Simulation summary

SrAg2Se2 in P-3m1 / AK13 / me* 0.25 m_0